Calculated properties

Compound	Symmetry	Functional	Elastic modulus C44 [GPa]	max. Γ phonon freq. (computed cell) [cm-1]	Poisson's ratio from the Hill-averaged bulk and shear moduli	Longitudinal sound velocity v_l (polycrystalline) [km s⁻¹]	Transverse elastic wave velocity in the polycrystal [km s⁻¹]	Debye temperature (elastic) [K]
tetragonal SnSiO₄	I-4m2	rigid-ion Morse (force field)	10.36	874.0	0.412	7.000	2.709	410.1